formula & symmetry & method & volume [Å³/atom] \\
\hline
chalcopyrite CdGeAs2 & I-42d, No. 122 & r2SCAN+D4 & 25.0 \\